{"compound": "reaction Al(N(CH3)2)(acac)* → Al(acac)* + N(CH3)2* on Al/Cu-terminated η2-CuAl(001) (axes b < c < a)", "system": "acac: acetylacetonate", "method": "rev-vdW-DF2", "remark": "this method missed its lab check; the saddle has no imaginary mode on a rigid slab", "forward barrier Ea,fwd, referenced to the adsorbed reactant [eV]": 1.13}
{"compound": "bond-breaking step SiH(CH3)3* → Si(CH3)3* + H* on fluorine-precovered molybdenum (110), 10.7 F nm⁻²", "system": "1.12 nm² cell", "method": "optB88-vdW//rev-vdW-DF2", "remark": "the same calculation in rev-vdW-DF2 missed its lab check on clean surfaces' barriers; the layer rearranges into a higher form than its reference, and a lower one may exist; the layer has a lower arrangement that the search missed", "forward barrier Ea,fwd, referenced to the adsorbed reactant [eV]": 0.27}
{"compound": "the reaction cyclo[C(CH2)CHCHCHCH]* → cyclo[C(CH)CHCHCHCH]* + H* on Hf/N-terminated HfN(100)", "method": "RPBE//rev-vdW-DF2", "forward barrier Ea,fwd, referenced to the adsorbed reactant [eV]": 1.81, "energy of the activated complex relative to the reactant in the gas phase [eV]": -0.19}
{"compound": "SiCl2N(CH3)2(ads) → SiClN(CH3)2(ads) + Cl(ads) on Ti5Si3(0001) with mixed Si/Ti termination", "method": "optB88-vdW//rev-vdW-DF2", "remark": "the same calculation in rev-vdW-DF2 missed its lab check; the program warned about an electronic state; the barrier may be too low, as DFT didn't follow the whole path", "forward barrier Ea,fwd, referenced to the adsorbed reactant [eV]": 0.92}
{"compound": "SiICH3* dissociation into CH3* + SiI* on the silicon-terminated (210) surface of HfSi (b < c < a setting)", "method": "RPBE//rev-vdW-DF2", "forward barrier Ea,fwd, referenced to the adsorbed reactant [eV]": 1.63}
{"compound": "SiH3CH3* → SiH2CH3* + H* step on Si-terminated Mo3Si(110) at a CO precoverage of 3.0 nm⁻²", "system": "1.35 nm² cell", "method": "r2SCAN+rVV10//rev-vdW-DF2", "remark": "the same calculation in rev-vdW-DF2 missed its lab check on clean surfaces' barriers", "forward barrier Ea,fwd, referenced to the adsorbed reactant [eV]": 0.12, "reverse activation barrier from the separately adsorbed products [eV]": 0.27, "energy of the activated complex relative to the reactant in the gas phase [eV]": -1.39, "ΔEa,app (covered − clean), with gas-phase reference states [eV]": -0.11}
{"compound": "decomposition of CH3CH2I* into C2H5* and I* over Rh(111) with MeCp preadsorbed at 1.9 × 10¹⁴ cm⁻²", "system": "1.57 nm² cell", "method": "RPBE//rev-vdW-DF2", "remark": "the reactant is unbound in this method, so this means little", "forward barrier Ea,fwd, referenced to the adsorbed reactant [eV]": 0.51}
{"compound": "Al(C2H5)3* ⟶ Al(C2H5)2* + C2H5* on Al/Ni-terminated NiAl(110) with an acetylacetonate areal density of 2.4 per nm²", "system": "1.64 nm² cell, acac: acetylacetonate", "method": "r2SCAN+rVV10//rev-vdW-DF2", "remark": "the same calculation in rev-vdW-DF2 missed its lab check on clean surfaces' barriers", "forward barrier Ea,fwd, referenced to the adsorbed reactant [eV]": 1.17, "energy of the activated complex relative to the reactant in the gas phase [eV]": 0.05}
{"compound": "the reaction Ta((CH3)3CN)(N(CH3)2)N* → Ta((CH3)3CN)N* + N(CH3)2* on N-terminated ε-TaN(10-11)", "method": "optB88-vdW//rev-vdW-DF2", "remark": "the same calculation in rev-vdW-DF2 missed its lab check", "forward barrier Ea,fwd, referenced to the adsorbed reactant [eV]": 0.93}
{"compound": "conversion of Ru(acac)2(CO)2* to co-adsorbed Ru(acac)(CO)2* and acac* on Ru(0001) covered beforehand with 5.0 CH3 per nm²", "system": "1.59 nm² cell, acac: acetylacetonate", "method": "r2SCAN+rVV10//rev-vdW-DF2", "remark": "the same calculation in rev-vdW-DF2 missed its lab check on clean surfaces' barriers", "forward barrier Ea,fwd, referenced to the adsorbed reactant [eV]": 1.55}
{"compound": "surface step SiH3CH3* → CH3* + SiH3* on Si-terminated tetragonal MoSi2(112) with a preadsorbed Cl coverage of 8.1 nm⁻²", "system": "1.24 nm² cell", "method": "optB88-vdW//rev-vdW-DF2", "remark": "the same calculation in rev-vdW-DF2 missed its lab check on clean surfaces' barriers; the surface itself rearranges; the layer has a lower arrangement that the search missed; the layer rearranges into a higher form than its reference, and a lower one may exist; may include a further rebuilding of the surface", "forward barrier Ea,fwd, referenced to the adsorbed reactant [eV]": 2.72}
{"compound": "CH3Br* → CH3* + Br* on the Sc/Si-terminated ScSi(010) surface (lattice constants c < a < b)", "method": "RPBE//rev-vdW-DF2", "forward barrier Ea,fwd, referenced to the adsorbed reactant [eV]": 0.03, "energy of the activated complex relative to the reactant in the gas phase [eV]": -0.16}
{"compound": "fluorine loss from adsorbed SiF3N(CH3)2 (SiF3N(CH3)2* → SiF2N(CH3)2* + F*) on the Si/Ti-terminated C54-TiSi2(131) slab with bulk axes a < b < c", "method": "r2SCAN+rVV10//rev-vdW-DF2", "remark": "the same calculation in rev-vdW-DF2 missed its lab check; DFT didn't follow the whole path", "forward barrier Ea,fwd, referenced to the adsorbed reactant [eV]": 0.25, "energy of the activated complex relative to the reactant in the gas phase [eV]": -0.97}
{"compound": "CH3CHCHC(ads) → CH3CCHC(ads) + H(ads) on RuAl(110) with mixed Al/Ru termination", "method": "RPBE//rev-vdW-DF2", "forward barrier Ea,fwd, referenced to the adsorbed reactant [eV]": 0.78}
{"compound": "SiH3N(C(CH3)(NCH(CH3)2))(CH(CH3)2)* dissociation on Si-terminated NiSi2(111) (forming SiH2N(C(CH3)(NCH(CH3)2))(CH(CH3)2)* + H*)", "method": "rev-vdW-DF2", "remark": "this method missed its lab check; a lower, chelated state may have been missed", "forward barrier Ea,fwd, referenced to the adsorbed reactant [eV]": 0.74}
{"compound": "CH3N(CH3)CH2CH(O)N(CH3)CH3(a) → CH3N(CH3)CH(O)CHN(CH3)CH3(a) + H(a) on the Co(0001) facet", "method": "optB88-vdW//rev-vdW-DF2", "remark": "the same calculation in rev-vdW-DF2 missed its lab check", "forward barrier Ea,fwd, referenced to the adsorbed reactant [eV]": 1.19}